Compound & Space group & Case & Functional & Remark & Result & measured \\
\hline
KNaNb2O6 & P4mm & 1 + 1 superlattice & HSE06 & - & density ρ 4.532 g cm⁻³; mean nearest-neighbour (NN) spacing 2.058 Å; a 3.933 Å; length of lattice vector c 8.148 Å; average distance d$_{avg}$ from K to the 12 nearest atoms 2.840 Å; average distance d$_{avg}$ from Na to the 12 nearest atoms 2.801 Å & Na0.5K0.5NbO3 (alloy, Amm2): density 4.46 g/cm³ (ceramic, hot pressed, 98.9% dense) \\
CaPt$_2$Sb$_2$ & P4/nmm, tetragonal & - & r²SCAN & - & electronic density of states near the Fermi level (within about 0.4 eV) 0.439 states/eV per atom & - \\
ordered Ba$_{0.5}$Sr$_{0.5}$At$_2$ & P-3m1, trigonal & 1 + 1 superlattice & HSE06+D3 & - & V/N 53.0 Å3/atom & - \\
Co2InS2 & I4/mmm & - & PBEsol+SOC & - & electronic density of states near the Fermi level (within about 0.4 eV) 0.778 states/eV per atom; maximum local spin moment 0.661 μB; maximum absolute m$_{orb}$ over all atomic sites 0.004 μB & - \\
AsPTe$_2$S$_4$ & P1, triclinic & 1 + 1 superlattice & PBEsol & - & average distance d$_{avg}$ from P to the 3 nearest atoms 2.142 Å & - \\
ordered AgAl$_{0.5}$Ga$_{0.5}$S$_2$ & P3m1, trigonal & 3 + 3 superlattice & PBEsol & - & formation energy per atom -0.58 eV per atom & - \\
CaSb$_2$O$_4$ & C2/m, monoclinic & - & AM05 & doubtful: it includes the strain energy of another functional's geometry & formation energy per atom -1.82 eV per atom & - \\
Nb$_2$NiRu & P4/mmm, tetragonal & 1 + 1 superlattice & SevenNet-l3i5 (machine-learned potential) & - & elastic tensor component C$_{44}$ 34.10 GPa; Poisson's ratio from the Hill-averaged bulk and shear moduli 0.439; polycrystalline longitudinal elastic wave velocity v$_l$ 5.130 km/s; transverse acoustic velocity v$_T$ in polycrystalline form 1.688 km/s; Debye temperature Θ$_D$ from the average sound velocity 229.5 K & - \\
AuAlSn & Pmmn, orthorhombic & 2 + 2 superlattice & PBEsol & - & compression modulus 83 GPa & - \\
Zr$_3$Ta$_3$Ir$_2$ & R32, rhombohedral & - & BEEF-vdW & - & computed band gap E$_g$ 0.00 eV & - \\
ordered Zr$_{0.5}$Ti$_{0.5}$Co$_2$ & F-43m, cubic & - & PET-OMat-S (machine-learned potential) & - & Voigt–Reuss–Hill shear modulus 75.84 GPa; VRH Young's modulus 194.9 GPa; elastic tensor component C$_{11}$ 235.9 GPa; elastic tensor component C$_{12}$ 108.8 GPa; elastic tensor component C$_{44}$ 85.31 GPa; Poisson's ratio from the Hill-averaged bulk and shear moduli 0.285 & - \\
BaSrNi2S6 & P-6m2 & 1 + 1 superlattice & HSE06 & - & V/N 21.0 Å3/atom & - \\
Fe$_3$Ge & Fm-3m, cubic & - & PBEsol & - & computed band gap E$_g$ 0.00 eV & - \\
rock salt indium phosphide & Fm-3m, cubic & - & SOGGA & - & electronic density of states near the Fermi level (within about 0.4 eV) 0.470 states/eV per atom; Voigt–Reuss–Hill shear modulus 39.25 GPa; VRH Young's modulus 102.8 GPa; elastic tensor component C$_{11}$ 181.1 GPa; elastic tensor component C$_{12}$ 43.92 GPa; elastic tensor component C$_{44}$ 26.54 GPa & InP (F-43m): Young's modulus 86 GPa; InP (zincblende, F-43m): shear modulus 36.5 GPa (isotropic polycrystal average) \\
In2Ga2PN2Sb & C2 & 1 + 1 superlattice & r²SCAN & - & density ρ 5.946 g cm⁻³; mean nearest-neighbour (NN) spacing 2.182 Å; a 7.576 Å; b-axis length 10.58 Å; length of lattice vector c 5.280 Å; conventional unit cell angle β 133.5 ° & - \\
Y$_3$PSbAs & P4/mmm, tetragonal & 1 + 1 superlattice & PBEsol & - & V/N 24.8 Å3/atom & - \\